Simulation summary

Task: estimate the PBEsol result for HfW₃N₂ (P4mm, No. 99).
Answer: elastic constant C33 561.3 GPa, elastic constant C44 144.6 GPa, νH 0.279, longitudinal acoustic velocity (polycrystalline average) 5.682 km/s, shear sound speed (polycrystalline) 3.145 km/s and ΘD (elastic) 450.9 K